Formula  Symmetry  Case  Method  Result
Cu₆WO₆F₆  R3̄, no. 148  (101̄1) slab  DFT (r2SCAN)  surface energy 0.58 J/m²
Cu3AsTe4  Cm  -  r2SCAN+rVV10  density 6.56 g/cm³; energy above competing phases 47 meV/atom; cohesive energy 3.19 eV/atom; states at Fermi level 0.23 per eV per atom